Simulation summary

An O atom (bonded to 2 Hf at 1.92 to 1.94 Å with an angle of 152°; 1.1 Å into the amorphous HfO2 from the interface) in a stack of amorphous HfO₂ on an amorphous SiO₂ substrate was studied in HSE06 ΔSCF (remark: atoms' shifts narrowly missed their lab check; one small model of the interface), where its EB − ⟨EB⟩ for O 1s (average taken inside the amorphous HfO₂) equals -0.57 eV.

Within r²SCAN ΔSCF on r²SCAN+rVV10 geometries, an O atom (bonded to C and Si, and to Zn of the surface) of intact adsorbed Si(OEt)4 on clean amorphous InGaZnO₄ surface (coverage = 0.86/nm2) (remark: not checked against measurements; one small patch, and a learned potential made the glass; at best metastable, as a reacted form is lower) is found to have an O 1s binding energy minus that of O attached to C and Si in gas-phase Si(OC2H5)4 of 0.71 eV, an initial-state part of the O 1s shift (relative to O bonded to C and Si in gaseous Si(OEt)4) of 2.14 eV and a final-state (screening) part of the O 1s shift (relative to O bonded to C and Si in gaseous Si(OEt)4) of -1.43 eV.